{"formula": "Cd3Sc(0001) surface", "sg": "P63/mmc, hexagonal", "xc": "r²SCAN+rVV10", "γ_surf [J m⁻²]": 1.04}